Simulation summary

Task: estimate the r2SCAN meta-GGA result for the Mg-Au-Ag compound MgAu5Ag2 (space group No. 139) (+1.5% biaxial strain in the (100) plane).
Answer: lattice parameter c 16.95 Å, volumetric mass density 14.55 g cm⁻³, nearest-neighbor distance averaged over all atoms 2.873 Å, distance from silver to the closest atom in its first coordination shell 2.874 Å, maximum distance from Ag to its first-shell neighbors 3.005 Å and lattice strain perpendicular to the (100) planes -2.082 %